Computed values

PtGeSe (Pca21) | r2SCAN meta-GGA | average electron effective mass 0.19 m_0